First-principles data

With DFT-r2SCAN, we obtain for an O atom (bonded to 2 In and 2 Zn; 3.50 Å from the defect) at interstitial H (charge -1; as a hydroxyl; nearest metals In at 2.5 Å, Zn at 2.5 Å, Zn at 2.6 Å, Zn at 2.6 Å and Zn at 2.7 Å) in amorphous indium-zinc oxide (1:3 In:Zn) (remark: not checked against measurements; a learned potential made the glass; it may ionize in a larger cell; metals trap two of the electrons, and in HSE06 such forms are almost never as stable as charge +1; includes a lasting rearrangement of the glass; without the cell's charged background, about 0.2 eV higher per unit of positive charge; with the core hole its sign may differ) an initial-state O 1s core-level binding energy shift relative to the O average in the defect-free film of 0.14 eV and a ΔEB(O 1s, initial state) with respect to the same site in the defect-free cell of -0.02 eV.
Calculations on chd adsorbed on Rh(111) precovered with 11.9 H per nm² (1.01 nm² cell, chd: 1,3-cyclohexadiene) with optB88-vdW//rev-vdW-DF2 (remark: the same calculation in rev-vdW-DF2 missed its lab check on clean surfaces) yield a ΔE_ads (negative for stable adsorption) of -1.85 eV and a coverage-induced change in adsorption energy from the clean surface (positive if weaker) of 0.45 eV.
With DD-PBE0 on HSE06 geometries, we obtain for the (Ti_Hf–V_O) defect complex in orthorhombic HfO2 in #29 (charge -2, spin 1, on the O site with 4 Hf at a mean 2.18 Å, about C1 symmetry, nucleus: Hf with 6 O at 2.06 to 2.22 Å, 3.21 Å from the atom with the most spin) (remark: hardly checked against measurements for such a metal; the electron may be partly the host's own; the isotropic part lacks core polarization) a ¹⁷⁷Hf isotropic hyperfine parameter a_iso of -6.58 MHz and a ¹⁷⁷Hf dipolar HFC A_dip (A∥ = A_iso + 2A_dip) of 0.40 MHz.
Calculations on the recoil ejection of GeCl from the surface of Si0.5Ge0.5 (100) (2×1) dimer-reconstructed surface, one H per dimer atom, partly Cl-substituted (6.5 Cl/nm² in place of H) (7.012 eV recoil along the outward surface normal applied to GeCl as a unit, 2 Ge-Ge and 1 Ge-Si surface bonds, Ge 2.05 Å beneath the topmost atom, 1.22 nm² supercell, T = 0 K, single MD trajectory) with r2SCAN molecular dynamics yield a potential energy change at 171.88 fs of 5.40 eV and a potential energy change at 215.6 fs of 5.47 eV.
With HSE06 on r2SCAN geometries, we obtain for an O atom (bonded to 1 Ga and 3 Zn; 3.30 Å from the defect) at interstitial H (charge +1; as a hydroxyl; nearest metals Zn at 2.3 Å, Zn at 2.5 Å, Ga at 2.6 Å, Zn at 2.8 Å and Ga at 2.9 Å) in amorphous Ga-Zn oxide (Ga:Zn = 1:2) (remark: such values missed their lab check; a learned potential made the glass; includes a lasting rearrangement of the glass; the sign means little, as η is near 1) a ¹⁷O quadrupolar coupling constant C_Q of -1.98 MHz.
With ωB97M-V//ωB97X-D3(BJ), we obtain for the gas-phase reaction Hf(CH3O)3Cp + SiH(OSiH3)3 → HfH(CH3O)3 + Si(OSiH3)3(cyclo[CHCHCHCHCH]) (second reactant: a molecular model of a hydride; surface modeled: silica) (remark: another of the model's groups binds in the highest saddle, which may lie too low) an Eckart tunnelling factor κ at 100 °C for the highest TS of 1, an Eckart tunnelling factor κ at 200 °C for the highest TS of 1, an Eckart tunnelling factor κ at 300 °C for the highest TS of 1 and an Eckart tunnelling factor κ at 400 °C for the highest TS of 1.
Calculations on SiCl4 adsorbed on Si-terminated TaSi2(10-12) precovered with 15.7 F per nm² (surface cell area 1.53 nm²) with rev-vdW-DF2 (remark: the surface itself rearranges; the layer rearranges into a lower form than its reference; the layer has a lower arrangement that the search missed; the search may have missed a lower arrangement of the layer; may include a further rebuilding of the surface) yield a net Bader charge of the adsorbate of 0.03 e, a work function change upon adsorption, ΔΦ of -0.03 eV and an ω_max of the adsorbate (harmonic) of 594 cm-1.
With LAK on r2SCAN geometries, we obtain for an O atom (bonded to 2 In, 1 Ga and 1 Zn; 2.94 Å from the defect) at an O vacancy holding one H (charge -1; as H on metal; the missing O was bonded to 2 In and 2 Zn; nearest metals Zn at 1.7 Å, Zn at 1.9 Å, In at 2.4 Å, Zn at 2.5 Å and Ga at 3.2 Å) in amorphous In-Ga-Zn oxide (In:Ga:Zn = 3:1:1) (remark: such values missed their lab check; a learned potential made the glass; it may ionize in a larger cell; metals trap two of the electrons, and in HSE06 such forms are almost never as stable as charge +1; includes a lasting rearrangement of the glass) a ¹⁷O quadrupolar coupling constant C_Q of 1.51 MHz.